Computed values

[r²SCAN+rVV10 with HSE06 band edges] Mg2NF (001) (I41/amd) covered by PrBr3 (10-11) (P63/m) (remark: 4f levels left out): valence band step from the substrate to the film = -1.11 eV, conduction band step from the substrate to the film = -0.48 eV
[r²SCAN+rVV10 with HSE06 band edges] Sb2Te (0001) (P-3m1) contact to MnSe (100) (Fm-3m) (remark: this method failed a lab check: a barrier's change between two metals on one substrate): electron barrier height = 1.78 eV, hole barrier height = 0.42 eV
[r²SCAN+rVV10 with HSE06 band edges] Si (100) (Fd-3m) covered by MoS2 (0001) (P63/mmc): valence band step from the substrate to the film = -0.23 eV, conduction band step from the substrate to the film = 0.10 eV
[r2SCAN meta-GGA] La_Ti substitutional defect at the interface between TiSi(010) and Si(110), 1.59×10¹⁴ atoms/cm² (remark: the contact is strongly strained; a lone dopant may differ; an idealized interface; this method failed its lab check): ΔE vs. main interface site (Si site, Si interior) = 2.94 eV, total energy with the impurity replacing Si in the first atomic layer of Si minus that with it at the main interface site = -0.05 eV, E(X_Ti, interface) − E(X, main interface site) = 0.80 eV, energy at the Ti site in the second atomic layer of TiSi relative to the main interface site = 0.00 eV, site energy when replacing titanium in the interior of TiSi, with the main interface site taken as zero = 3.11 eV